First-principles data

| Formula | Symmetry | System | lab value | Theory | Remark | Result |
|---|---|---|---|---|---|---|
| ordered Hf0.5Ti0.5O2 | I4_1md | - | Hf0.5Ti0.5O2 (orthorhombic, Pbcn): optical gap = 3.42 eV (film, as deposited, indirect allowed transition, XPS Hf:Ti 0.48:0.52, optical absorption) | DFT-PBE | - | calculated electronic band gap 2.3 eV |
| CsRbAgBiBr6 | P4mm | - | - | DFT-PBEsol | - | ΔE_f -1.2 eV per atom |
| HfTiGe2Si2 | F222 | substitutional Sc impurity at the Ti site (Sc_Ti), Sc doping level: 25% | - | DFT-PBE | - | density of electronic states g(E) within roughly 0.4 eV on either side of the Fermi level 0.362 states/eV per atom |
| ordered GaSe0.5S0.5 | P3m1 | substitutional Sb impurity at the Se site (Sb_Se) (site 4 of 4), 1 of 12 replaced | - | PBE+D3(BJ) | - | calculated energy of the lowest unoccupied state relative to the highest occupied state 0.000 eV |
| bismuth oxyselenide (Bi2O2Se) | I4/mmm | (100) face, slab thickness = 7.7 Å | Bi2O2Se (I4/mmm): ionisation energy = 5.1 eV (n-type, valence band level) | DFT-PBEsol | - | E_vac − E_VBM 4.9 eV |
| CaMn2Se4 | Fd-3m | - | - | DFT-PBEsol | not the ground state | ΔE_f -0.7 eV per atom |
| Al6AsP2Sb3 | Cm | Sn substituting for As, 1 in 4 | - | PBE+D3(BJ) | doubtful: it includes the strain energy of another functional's geometry | energy of substitution 1.4 eV |
| ordered CdSe0.5Te0.5(100) surface | P4/nmm | slab thickness = 6.3 Å | - | DFT-r2SCAN | - | calculated electronic band gap 0.0 eV |